Formula & Symmetry & Theory & Result \\
\hline
KLaTc2O6 & Pmma & r2SCAN & magnetic moment 0.00 Bohr magnetons per atom \\
AlTi3N5 & Cm & r2SCAN & ΔE_f -1.56 eV/atom \\